Simulation summary

According to RPBE at r2SCAN's lattice, a P interstitial in zinc-blende GaP (charge state +1, Cs symmetry) (remark: further local modes may be missing) has a mean P–P distance (defect P to 2 neighbours, 64-site cell, 1 k-point) of 2.201 Å.